Computed values

Task: estimate the r2SCAN+rVV10 result for perovskite SrHfO3 with 1 Zn for Hf and 2 Nb for Hf in 8 formula units (lowest arrangement found, stress-free, space group P-1) (remark: not checked against measurements).
Answer: average bond length d_av of Hf 2.074 angstrom, d_min of Hf bonds 2.045 angstrom, Hf effective coordination number 6, greatest distance of any Hf atom from its ideal site 0.00 angstrom and greatest distance of any O atom from its ideal site 0.47 angstrom